First-principles data

r²SCAN+rVV10 run on Se₀.₃₈Ge₀.₃₆Sb₀.₂₆ glass (remark: a learned potential made the glass; this method failed its lab check; its conductivities tend to be low) finished: kAF (T = 600 K) = 0.174 W/mK